DFT results

InAlSb2 (R3m) by PET-OMAD-S (machine-learned potential) → cell volume per atom 32 Å^3/atom
Cu5Sn (C2) by AM05 → calculated band-gap energy 0.0 eV [lab value: Cu5Sn (phase not stated): band gap = 0 eV (metallic, no gap)]